DFT results

SnWMoS$_{6}$ (Cm) by LDA (remark: doubtful: the gap is so narrow that the bands may be inverted) => electron effective mass m* 0.86 m0
Ti$_{4}$W (I4/m) by optB88-vdW => enthalpy of formation 0.02 eV/atom